Computed values

We ran transition-state theory on rev-vdW-DF2//r2SCAN+rVV10 on the reaction O-SiMe2(NMe2)* + N2O → O-SiMe(NMe2)(OMe)* + N2 (oxidant's insertion; following O-H* + SiMe2(NMe2)2 → O-SiMe2(NMe2)* + HNMe2; the grafted Si is bonded to one O of the surface) on silanol-terminated SiO2(101) in the α-cristobalite structure, α_OH = 4.9 OH/nm² (single silanols only) (1.63 nm² surface cell) (remark: not checked against measurements) and found that its log rate (base 10, s⁻¹ per free site) with the gas at 1 Torr as the initial state, at 100 °C is -27.8, its log rate (base 10, s⁻¹ per free site) with the gas at 1 Torr as the initial state, at 200 °C is -21.3, its log rate (base 10, s⁻¹ per free site) with the gas at 1 Torr as the initial state, at 300 °C is -17.1, its log rate (base 10, s⁻¹ per free site) with the gas at 1 Torr as the initial state, at 400 °C is -14.1, its log10 of the rate coefficient in s⁻¹ for crossing the barrier out of the adsorbed state at 100 °C is -20.9 and its log10 of the rate coefficient in s⁻¹ for crossing the barrier out of the adsorbed state at 200 °C is -13.9.